First-principles data

BaMg4GeAs2 (R-3m); r2SCAN+rVV10; cell volume per atom: 25 Å³ per atom